First-principles data

| Crystal | Symmetry | Case | Method | Result | expt. |
|---|---|---|---|---|---|
| C1 O6 Si2 | #5 | - | LDA | hole eff. mass (directional harmonic avg.) 2.783 m0 | - |
| Bi1 Br1 Hg2 | #160 | - | LDA | density of electronic states g(E) within roughly 0.2 eV on either side of the Fermi level 0.176 states/eV per atom; ⟨v$_{F}$⟩ 4.084 10⁵ m/s | - |
| C1 Si1 | #156 | - | PBE+SOC | density of electronic states g(E) within roughly 0.2 eV on either side of the Fermi level 0.320 states/eV per atom | - |
| W3GeSi5 | Cm | - | TPSS | density of electronic states g(E) within roughly 0.2 eV on either side of the Fermi level 0.105 states/eV per atom | - |
| Ir1 Mn3 | #194 | +0.8% biaxial strain in the (10-10) plane | PBE | c lattice constant 4.074 angstrom; D$_{calc}$ 12.56 g/cc; mean nearest-neighbour (NN) spacing 2.462 angstrom; shortest Mn nearest-neighbour distance 2.424 angstrom; largest Mn–ligand distance in the first coordination shell 2.771 angstrom; strain along the (10$\bar{1}$0) plane normal -0.604 % | unstrained Ir1 Mn3 (L12 (AuCu3 type), Pm-3m): density 11070 kg/m³ |
| N1 Ti1 | - | +0.5% uniaxial strain along [001] | PBE | density of electronic states g(E) within roughly 0.2 eV on either side of the Fermi level 0.398 states/eV per atom; ⟨v$_{F}$⟩ 7.365 10⁵ m/s | - |
| H4 Hf1 Zr1 | #227 | - | PBE | density of electronic states g(E) within roughly 0.4 eV on either side of the Fermi level 0.348 states/eV per atom | - |
| Ti4Al2CN | P-3m1 | +2.25% biaxial strain in the (0001) plane | PET-OMat-S (machine-learned potential) | strain-induced change in total energy 12.75 meV per atom; average of the two in-plane principal stresses (tension taken as positive) 6.477 GPa | - |